Calculated properties

* tetragonal V2Pd (No. 129), (100) slab, 7.4 Å thin film: DFT-r2SCAN (remark: doubtful) density of states within about 0.2 eV of the Fermi level 0.786 states/eV per atom, spin polarisation near the Fermi level 28.22 %, largest spin moment on one atom 1.980 μB
* rhombohedral Sc4Cu2ZnAl (No. 166), (11-20) slab, 4.6 Å thin film: DFT-r2SCAN work function 3.69 eV
* hexagonal Sc3Ga4Ge2 (No. 189), (10-10) slab, 17.8 Å thin film: N12 work function 3.25 eV
* CuCr2O4 (I41/amd), Ni substituting for Cu, 1 in 4: DFT-PBEsol density of states within about 0.4 eV of the Fermi level 0.696 states/eV per atom, spin polarisation near the Fermi level 57.39 %, net spin moment of the cell 21.93 μB, largest spin moment on one atom 2.321 μB
* PdGeS3, In substituting for Pd (In_Pd) in a sheet, 1 of 4 replaced: DFT (LDA) (remark: doubtful: it includes the strain energy of another functional's geometry) substitution energy -0.96 eV
* tetragonal SrCu2O2 (No. 141), Ag substituting for Cu (Ag_Cu), 1 of 12 replaced: GW (G0W0@r2SCAN) computed widest gap near the Fermi level 2.425 eV, computed gap between filled and empty levels 2.425 eV; vs measured: undoped SrCu2O2 (tetragonal, I41/amd): band gap = 3.3 eV (direct)
* rhombohedral La8As3Se5 (No. 166), I substituting for Se (I_Se) (site 1 of 3), 1 of 10 replaced: DFT (LDA) density of states within about 0.4 eV of the Fermi level 0.443 states/eV per atom
* triclinic CrFe8Ga3 (No. 1), large pair separation: DFT-r2SCAN (remark: doubtful: it includes the strain energy of another functional's geometry) interaction energy of the pair (negative for attraction) 0.177 eV
* TiTa2Ru4Al, (110) slab, thickness t ≈ 9 Å: DFT (LDA) work function 4.57 eV
* alpha-cristobalite SiO2 (P41212), C substituting for O, 6.25% C: DFT-PBEsol net spin moment of the cell 2 μB, largest spin moment on one atom 1.003 μB
* triclinic Ga7As5Sb2 (No. 1), neutral As-on-Sb antisite defect (As_Sb) (site 2 of 2), periodic cell with 28 atoms: DFT-PBEsol computed gap between filled and empty levels 0.000 eV
* Cr2GaC MAX phase (P63/mmc), Ag substituting for Ga, 1 in 8: DFT (LDA) density of states within about 0.4 eV of the Fermi level 0.873 states/eV per atom
* Sr2CoO2Br2 (I4/mmm), Cl substituting for O, 1 in 10: DFT-r2SCAN (remark: doubtful: it includes the strain energy of another functional's geometry) substitution energy 2.45 eV
* monoclinic Fe5Co4Ge (No. 12), (100) slab, 23.0 Å thin film: DFT-PBEsol net magnetic moment 1.87 μB/atom
* orthorhombic BeZnS2 (No. 33), Sb substituting for Zn (Sb_Zn), 1 of 8 replaced: DFT (LDA) computed gap between filled and empty levels 0.174 eV
* orthorhombic MgVO3 (No. 63), Ti substituting for vanadium (Ti_V), 1 of 6 replaced: DFT-PBEsol net spin moment of the cell 5 μB, largest spin moment on one atom 0.753 μB
* monoclinic bismuth tantalate (No. 8), (010) slab, 5.9 Å thin film: DFT-PBEsol ionization energy 5.61 eV
* delafossite copper gallium oxide, Mo substituting for Ga (Mo_Ga), 25% Mo substitution: DFT-PBEsol (remark: doubtful: two programs disagree under PBEsol) largest spin moment on one atom 1.562 μB
* Ba2NH (P-3m1), (11-20) surface, 7.7 Å film: DFT-PBEsol ionization energy 1.58 eV
* rhombohedral Ti6GaC (No. 148), (11-20) slab, 7.7 Å thin film: PET-OMat-S (machine-learned potential) surface energy 1.82 J/m2
* MoSi2-type Ti2Pd (No. 139), W substituting for Pd (W_Pd), 20% W substitution: r2SCAN+SOC density of states within about 0.4 eV of the Fermi level 0.876 states/eV per atom
* orthorhombic Ag2GeS3 (No. 44), (010) slab, 11.6 Å thin film: DFT-HSE06 surface energy 0.17 J/m2
* tetragonal Rh2Zn (No. 139), (001) slab, 10.9 Å thin film: DFT-PBEsol work function 5.23 eV
* NiFe, (110) slab, approx. thickness: 9 Å, orientation: {100} (parent cubic basis), substitution: Ru for outermost Fe: WC net magnetic moment 1.27 μB/atom